Within rev-vdW-DF2, the reaction AlH3(N(CH3)3)* → AlH2(N(CH3)3)* + H* on Al/Ni-terminated NiAl(110) precovered with 8.5 CO per nm² (in-plane cell area 0.94 nm²) (remark: this method missed its lab check on clean surfaces' barriers; the saddle has no imaginary mode on a rigid slab; the layer rearranges into a higher form than its reference, and a lower one may exist) is found to have an activation barrier from the adsorbed reactant of 0.18 eV, an energy of the transition state relative to the gas-phase reactant of -0.65 eV and an energy of the transition state less that on the clean surface, both relative to the gas of 1.20 eV.

Within DFT-r2SCAN, an O atom (bonded to 2 In, 1 Ga and 1 Zn; 3.87 Å from the defect) at interstitial H (charge -1; as a hydroxyl; nearest metals Zn at 2.3 Å, Zn at 2.4 Å, Ga at 2.5 Å, Ga at 2.6 Å and In at 2.6 Å) in amorphous 3:1:1 indium-gallium-zinc oxide (remark: not checked against measurements; a learned potential made the glass; it may ionize in a larger cell; metals trap two of the electrons, and in HSE06 such forms are almost never as stable as charge +1; without the cell's charged background, about 0.2 eV higher per unit of positive charge; with the core hole its sign may differ) is found to have an initial-state O 1s binding-energy shift (relative to its element's mean in the defect-free film) of 0.81 eV and an initial-state O 1s binding-energy shift (relative to the same atom without the defect) of -0.10 eV.

The etch step (*Si)(*SiH)2SiH + NH3(g) → (*Si)(*SiH)SiH(NH2) + *SiH2 (NH3 breaking the Si-Si chain bond) on Si(110), with one H on each top Si atom (1.25 nm² cell) was studied in transition-state theory on RPBE//r2SCAN+rVV10 (remark: r2SCAN+rVV10 missed its lab check on barriers), where its log10 of the rate of crossing the barrier in s⁻¹ (from the gas at 1 Torr, per free site, 25 °C) equals -33.9, its log10 of the rate of crossing the barrier in s⁻¹ (from the gas at 1 Torr, per free site, 250 °C) equals -18.3 and its log10 of the rate of crossing the barrier in s⁻¹ (from the gas at 1 Torr, per free site, 600 °C) equals -9.8.

Within DFT-r2SCAN, Sc-doped wurtzite AlN with Sc on 16.7% of cation sites ((0001) film, +2% biaxial strain, one Al$_{40}$Sc$_8$N$_{48}$ SQS) (remark: not checked against measurements) is found to have a static permittivity perpendicular to c (at fixed strain) of 8.98 and a static permittivity along c (at fixed strain) of 11.92.

Within r2SCAN+rVV10//rev-vdW-DF2, the reaction H2O* → OH* + H* on Ru(0001) precovered with 1.3 PhEt per nm² (1.59 nm² cell, PhEt: ethylbenzene) (remark: the same calculation in rev-vdW-DF2 missed its lab check on clean surfaces' barriers; the clean surface's cell may differ in width) is found to have an energy of the transition state less that on the clean surface, both relative to the gas of -0.16 eV.

Within DD-RSH-CAM, the point defect Na$_{Si}$ in α-silicon nitride (P31c, no. 159) (Wyckoff position 6c, coordinated by 4 N at an average distance of 1.74 Å) is found to have a transition level above valence band (0/-1) of 1.93 eV, a transition level below conduction band (0/-1) of 5.32 eV, a transition level above valence band (-1/-3) of 3.91 eV and a transition level below conduction band (-1/-3) of 3.34 eV.

Within r2SCAN-D4//ωB97X-D3(BJ), the gas-phase electron-impact dissociative ionization CF$_3$COOH + e⁻ → HOCO⁺ + CF$_3$ + 2e⁻ (parent molecule: trifluoroacetic acid) is found to have a thermochemical threshold energy at 0 K of 11.71 eV.

An O atom (neighbours Ga at 1.93 Å (which has 4 O), Ga at 1.98 Å (5 O), Zn at 2.06 Å (4 O), In at 2.33 Å (6 O); 2.44 Å from the defect) at an O vacancy (charge 0; the missing O was bonded to 1 In, 1 Ga and 2 Zn; nearest metals Zn at 1.4 Å, Zn at 1.7 Å, In at 2.3 Å, Ga at 2.7 Å and Ga at 3.1 Å) in a-InGaZnO$_4$ obtained at a quenching rate of 3 K ps⁻¹ was studied in r2SCAN with a full core hole (remark: such values missed their lab check; a learned potential made the glass; includes a lasting rearrangement of the glass), where its shift of the onset of the O K-edge absorption (relative to the same atom without the defect) equals -0.10 eV and its shift of the centroid of the O K-edge absorption (relative to the same atom without the defect) equals -0.27 eV.

the gas-phase reaction HfCl4(NCMe) → HfCl4 + MeCN (NCMe: acetonitrile) was studied in ωB97M(2)//PBE0-D3(BJ) (remark: not checked against measurements), where its bond dissociation enthalpy at 298 K equals 69.7 kJ/mol.

Within r2SCAN+rVV10, alpha-cristobalite SiO$_2$(101) bearing 4.9 × 10¹⁴ F atoms/cm², after subsequent adsorption of 3.7 × 10¹⁴ HF molecules/cm² (surface area of 1.63 nm² per cell) (remark: a rebuilt layer, which a real surface needn't reach) is found to have a number of broken back bonds in the cell of 6.

Within RPBE//rev-vdW-DF2, CH2CHCHCH2 adsorbed on Ir(111) (remark: the same calculation in rev-vdW-DF2 missed its lab check) is found to have an adsorption energy (negative if bound) of -1.03 eV and a formation energy (against CH4(g) and H2(g)) of 4.04 eV.

Within ωB97X-D3(BJ), gaseous TaF3(OH)⁺ (singlet, cation of: trifluoro(hydroxo)tantalum) is found to have a Hirshfeld charge on the Ta atom of 1.31 e, a Hirshfeld charge on each F atom of -0.12 e and a Hirshfeld charge on the hydroxo ligand of 0.05 e.

Within scalar-relativistic MP2, a neutral P atom interacting with a neutral Rb atom in vacuum (lowest electronic state found, relative to the separated-atom limit) (remark: not checked against measurements) is found to have an interaction energy (1.1 Å apart) of 80.06 eV, an interaction energy (1.2 Å apart) of 53.36 eV, an interaction energy (1.3 Å apart) of 35.47 eV, an interaction energy (1.4 Å apart) of 23.65 eV, an interaction energy (1.5 Å apart) of 15.87 eV and an interaction energy (1.6 Å apart) of 10.77 eV.

Within r2SCAN + Boltzmann transport with a constant mean free path, Ru$_2$Al$_3$ (I4/mmm, no. 139) (at the r2SCAN equilibrium geometry) (remark: not checked against measurements) is found to have a transverse orbital magnetoresistance Δρ/ρ (averaged over three axes, with field times mean free path at 100 T nm) of 0.70 %, a transverse orbital magnetoresistance Δρ/ρ (averaged over three axes, with field times mean free path at 1000 T nm) of 25 %, a longitudinal orbital magnetoresistance Δρ/ρ (averaged over three axes, with field times mean free path at 100 T nm) of 0.14 % and a longitudinal orbital magnetoresistance Δρ/ρ (averaged over three axes, with field times mean free path at 1000 T nm) of 7.2 %.

Within ωB97M(2) with measured sublimation enthalpies and rev-vdW-DF2's formation energy of the solid, the reaction Ti(C6H6)2(g) + 3/2 [AlI3]2(g) + 9/2 H2(g) → Al3Ti(s) + 2 C6H6(g) + 9 HI(g) (remark: the same calculation in ωB97M-V missed its lab check) is found to have a reaction enthalpy at 298 K of 8.61 eV.

Within PBEsol ΔSCF on r2SCAN+rVV10 geometries, a C atom (bonded to 2 O and C) of intact adsorbed acetic acid on amorphous Al2O3 with 7.2 OH per nm² (coverage 0.90 per nm²) (remark: one small patch, and a learned potential made the glass; the surface is metastable, as it has a lower form; less sure, as electrons probably drifted into a level that the hole pulls down) is found to have a core-level C 1s binding energy (from the vacuum level of the adsorbate-free surface, calibrated to one measured line) of 294.91 eV.

The reaction O-[C4H13NSi]* + MoO2Cl2 → O-MoOCl2(O[C4H13NSi])* at a full inhibitor layer of bis(dimethylamino)dimethylsilane (bound by SiMe2(NMe2)2 + 2 H* → SiC4H13N* + C2H7N; 2.0 per nm²), less one molecule per cell, on model native oxide of W: a-WO$_3$, 4.1 OH nm⁻² (A = 1.46 nm² per cell) was studied in r2SCAN+rVV10 (remark: not checked against measurements; one patch of a glass that a learned potential made), where its transition-state energy (relative to the separated reactants) equals 0.43 eV, its activation barrier (from the adsorbed state) equals 1.86 eV and its reaction energy (from the separated reactants to the adsorbed products) equals -0.31 eV.

Within PW6B95-D3(BJ)//ωB97X-D3(BJ), the gas-phase protolysis WCl6 + HI → WCl5I + HCl (remark: the same calculation in ωB97M-V missed its lab check on transition metals' reaction enthalpies) is found to have a reaction enthalpy at 298 K of 4.8 kJ/mol.

The point defect B$_{Hf}$ in monoclinic hafnia (P2$_1$/c, no. 14) (charge -1, C1 symmetry, local vibrational mode: the 2nd highest of 3) was studied in RPBE at r2SCAN's lattice (remark: its lab check passed, but had no case like this), where its harmonic wavenumber equals 1134 cm-1.

Within DFT-PBEsol, the 180° domain wall on (10-10) in wurtzite SiC (the zigzag inversion boundary IDB*) (remark: not checked against measurements) is found to have a wall energy of 476.9 mJ/m², a barrier for the whole wall to move one step of 929.0 mJ/m² and a change in polarization across the wall of 381.6 μC/cm².

Within DFT-PBEsol, polar orthorhombic Hf$_{0.5}$Zr$_{0.5}$O$_2$ (space group Pca2₁) ((101) film, -3% biaxial strain, one Hf$_{16}$Zr$_{16}$O$_{64}$ SQS) (remark: not checked against measurements) is found to have a calculated band gap of 4.06 eV.

a neutral Cl atom interacting with a neutral Sb atom in vacuum (unrestricted formalism, lowest electronic state obtained) was studied in scalar-relativistic r2SCAN, where its net number of unpaired spins (0.6 Å apart) equals 2, its net number of unpaired spins (0.7 Å apart) equals 2, its net number of unpaired spins (0.8 Å apart) equals 2, its net number of unpaired spins (0.9 Å apart) equals 2, its net number of unpaired spins (1 Å apart) equals 2 and its net number of unpaired spins (1.1 Å apart) equals 2.

Within RPBE ΔSCF on r2SCAN+rVV10 geometries, a Si atom (bonded to 4 F, and to Si of the surface) of intact adsorbed SiF4 on bare C54-phase TiSi$_2$(001) (adsorbate coverage of 0.64 per nm²) (remark: its lab check passed, but had no case like this; the thin slab distorts; the surface is metastable, as it has a lower form; a bond of the surface opens) is found to have a core-level Si 2p3/2 binding energy (from the Fermi level, calibrated to one measured line) of 102.69 eV and a core-level Si 2p3/2 binding-energy shift (relative to the substrate's own line) of 3.61 eV.

the Σ19 (116)[1-10] symmetric tilt grain boundary in rock-salt MgO was studied in DFT-PBEsol (remark: not checked against measurements), where its work of separation equals 1.08 J/m².

Within LAK on r2SCAN geometries, an O atom (bonded to 3 In at 2.02 to 2.06 Å) in amorphous In2O3 (defect-free, quenched sample 2) (remark: such values missed their lab check; a learned potential made the glass) is found to have a quadrupole coupling C_Q of ¹⁷O of 5.07 MHz.

Within PBE0-D3(BJ)//ωB97X-D3(BJ), the reactant complex of the gas-phase insertion TaI5 + SiH2 → Ta(SiH2I)I4 (singlet) (remark: not checked against measurements) is found to have an enthalpy at 298 K relative to the separated reactants of -148.6 kJ/mol.

Within ωB97X-D3(BJ), the gas-phase ligand exchange AlF3 + SiH2Cl2 → AlHF2 + SiHCl2F is found to have a Al-F distance (reacting bond in the first reactant) of 1.64 Å, a Al-F Mayer bond order (reacting bond in the first reactant) of 1.15, a Hirshfeld charge on the Al in the first reactant of 0.86 e, a Si-H distance (reacting bond in the second reactant) of 1.47 Å, a Si-H Mayer bond order (reacting bond in the second reactant) of 0.94 and a Hirshfeld charge on the Si in the second reactant of 0.35 e.

A Hf atom (bonded to 4 O at 1.97 to 2.12 Å and 2 Pt at 2.67 to 3.29 Å; 2.7 Å into the monoclinic HfO2(010) from the electrode's outer plane) in a stack of monoclinic HfO2(010) between Pt(111) electrodes was studied in r2SCAN ΔSCF (remark: atoms' shifts narrowly missed their lab check; one small model of the interface; the shift's zero is unsure by a few tenths of an eV; the frozen core made Hf's shifts 21% too large in test molecules), where its core-level Hf 4f binding-energy shift (relative to the mean line 3 to 5.5 Å from the metal in the monoclinic HfO2(010)) equals -0.29 eV.

AsH3 adsorbed on bare rutile TiO2(110) (coverage 0.87 per nm², intact) was studied in ωB97M-V//r2SCAN+rVV10 (remark: not checked against measurements; depends on the slab's thickness), where its adsorption energy (negative if bound) equals -0.70 eV.

A Zn atom (bonded to 4 O at 1.94 to 2.05 Å) in amorphous 1:1:2 indium-gallium-zinc oxide (quenched, defect-free, sample ID 1) was studied in LAK on r2SCAN geometries (remark: such values missed their lab check; a learned potential made the glass), where its quadrupole coupling C_Q of ⁶⁷Zn equals 18.2 MHz.

the gas-phase dissociation C5Me5⁻ → C10H14⁻ (SMILES C=C1C(C)=C(C)C(C)=C1C) + H (parent molecule: pentamethylcyclopentadienyl radical) was studied in ωB97M-V//ωB97X-D3(BJ) (remark: not checked against measurements), where its dissociation energy at 0 K equals 3.30 eV.

Within DFT (LDA), cubic rocksalt (B1) GaN doped with titanium on 12.5% of the cation sites, charge-balanced by vacancies on 4.17% of the cation sites (0 GPa, Ga$_{40}$Ti$_6$N$_{48}$ quasirandom supercell, single configuration) (remark: the same calculation in r2SCAN+rVV10 missed its lab check) is found to have an energy relative to the wurtzite phase of 602.2 meV per formula unit.